Simulation summary

formula	symmetry	functional	remark	excess enthalpy over a mechanical mixture of Fd-3m FeNi2O4 and Fd-3m FeCo2O4 [meV per atom]
Fe2Co3NiO8	R-3m	DFT (PBE)	doubtful	-22.00